Computed values

| formula | symmetry | case | functional | result |
|---|---|---|---|---|
| NbZn2Ga | P4/mmm | - | isotropic Eliashberg theory in r2SCAN | r2SCAN superconducting transition temperature from isotropic Eliashberg theory including any spin-orbit correction 0.0 K |
| Ag5Al6 | C2/m | spin-orbit: if heavy | isotropic Eliashberg theory in r2SCAN | r2SCAN superconducting transition temperature from isotropic Eliashberg theory including any spin-orbit correction 0.3 K |
| Ti2Nb2C3 | C2/m | - | isotropic Eliashberg theory in r2SCAN | r2SCAN superconducting transition temperature from isotropic Eliashberg theory including any spin-orbit correction 0.0 K |
| Sr3AgZn | P21/m | - | isotropic Eliashberg theory in r2SCAN | r2SCAN superconducting transition temperature from isotropic Eliashberg theory including any spin-orbit correction 0.0 K |
| cubic TiAl3 | - | - | isotropic Eliashberg theory in r2SCAN | r2SCAN superconducting transition temperature from isotropic Eliashberg theory including any spin-orbit correction 0.0 K |
| Pr4GaSe3 | Pm-3m | - | isotropic Eliashberg theory in r2SCAN | r2SCAN superconducting transition temperature from isotropic Eliashberg theory including any spin-orbit correction 0.0 K |
| AgAl8 | I4/mmm | - | isotropic Eliashberg theory in r2SCAN | r2SCAN superconducting transition temperature from isotropic Eliashberg theory including any spin-orbit correction 0.3 K |
| SmRuGe | P4/nmm | - | isotropic Eliashberg theory in r2SCAN | r2SCAN superconducting transition temperature from isotropic Eliashberg theory including any spin-orbit correction 0.7 K |
| Sc2GeSe | R-3m | - | isotropic Eliashberg theory in r2SCAN | r2SCAN superconducting transition temperature from isotropic Eliashberg theory including any spin-orbit correction 0.0 K |
| Y3MgN | Pm-3m | - | isotropic Eliashberg theory in r2SCAN | r2SCAN superconducting transition temperature from isotropic Eliashberg theory including any spin-orbit correction 0.0 K |
| Sc2MgO | R-3m | - | isotropic Eliashberg theory in r2SCAN | r2SCAN superconducting transition temperature from isotropic Eliashberg theory including any spin-orbit correction 0.6 K |
| V3Mo2Ru | Cmmm | - | isotropic Eliashberg theory in r2SCAN | r2SCAN superconducting transition temperature from isotropic Eliashberg theory including any spin-orbit correction 0.0 K |
| In2Te | P-3m1 | spin-orbit: if heavy | Eliashberg theory (on r2SCAN's linear response, with PBEsol's spin-orbit correction) | r2SCAN superconducting transition temperature from isotropic Eliashberg theory including any spin-orbit correction 1.0 K; r2SCAN superconducting critical temperature from the anisotropic Eliashberg equations with any spin–orbit coupling (SOC) correction applied 1.0 K; electron-phonon coupling constant λ 0.569; Allen–Dynes logarithmic average frequency 7.1 meV; r2SCAN electronic specific heat coefficient γ, including any spin-orbit correction 3.23 mJ/(mol K²); London magnetic penetration depth of the defect-free crystal (r2SCAN plus any SOC correction) 56 nm |
| Ti6CO2 | P-31m | - | isotropic Eliashberg theory in r2SCAN | r2SCAN superconducting transition temperature from isotropic Eliashberg theory including any spin-orbit correction 14.6 K |
| SrNi2Si2N | I4/mmm | - | isotropic Eliashberg theory in r2SCAN | r2SCAN superconducting transition temperature from isotropic Eliashberg theory including any spin-orbit correction 0.0 K |
| Y3Pd2 | R-3 | - | isotropic Eliashberg theory in r2SCAN | r2SCAN superconducting transition temperature from isotropic Eliashberg theory including any spin-orbit correction 2.2 K |
| Ti2ZnN | Cmcm | - | isotropic Eliashberg theory in r2SCAN | r2SCAN superconducting transition temperature from isotropic Eliashberg theory including any spin-orbit correction 0.9 K |
| Ni3As2 | Ibam | - | isotropic Eliashberg theory in r2SCAN | r2SCAN superconducting transition temperature from isotropic Eliashberg theory including any spin-orbit correction 0.2 K |
| HfZrC | Imma | spin-orbit: if heavy | Eliashberg theory (on r2SCAN's linear response, with PBEsol's spin-orbit correction) | r2SCAN superconducting transition temperature from isotropic Eliashberg theory including any spin-orbit correction 0.0 K; r2SCAN superconducting critical temperature from the anisotropic Eliashberg equations with any spin–orbit coupling (SOC) correction applied 0.0 K; electron-phonon coupling constant λ 0.18; Allen–Dynes logarithmic average frequency 23.3 meV; r2SCAN electronic specific heat coefficient γ, including any spin-orbit correction 2.74 mJ/(mol K²); λ⟨ω²⟩ (r2SCAN, with any SOC correction) 244 meV² |
| ScZr3N4 | R-3m | spin-orbit: if heavy | isotropic Eliashberg theory in r2SCAN | r2SCAN superconducting transition temperature from isotropic Eliashberg theory including any spin-orbit correction 9.2 K |
| Sr2Pd7ZnP3 | I-4m2 | - | isotropic Eliashberg theory in r2SCAN | r2SCAN superconducting transition temperature from isotropic Eliashberg theory including any spin-orbit correction 0.0 K |
| Ba6Pd2Ag | P-31m | - | isotropic Eliashberg theory in r2SCAN | r2SCAN superconducting transition temperature from isotropic Eliashberg theory including any spin-orbit correction 0.0 K |
| V3B4 | Immm | - | isotropic Eliashberg theory in r2SCAN | r2SCAN superconducting transition temperature from isotropic Eliashberg theory including any spin-orbit correction 0.0 K |
| Sc2Zr3N4 | C2/m | spin-orbit: if heavy | isotropic Eliashberg theory in r2SCAN | r2SCAN superconducting transition temperature from isotropic Eliashberg theory including any spin-orbit correction 0.6 K |